Computed values

romarchite (tin monoxide), 2D form, 4-layer; PBE+D3(BJ); average distance from each atom to its closest neighbor 2.243 Å; distance between the outermost atomic planes 16.69 Å; mean interlayer distance 4.782 Å
ordered Ge1.5Si1.5N4 (P-6), neutral vacant Si site, 42-atom cell, μi = μi(pure element); MACE-MPA-0+D3(BJ) (machine-learned potential); formation energy E_f 11.46 eV